Simulation summary

Cs2InCrI6 in Fm-3m, (110) surface, 12.5 Å film by PET-OMat-S (machine-learned potential) (remark: not the ground state) -> surface energy 0.1 J/m²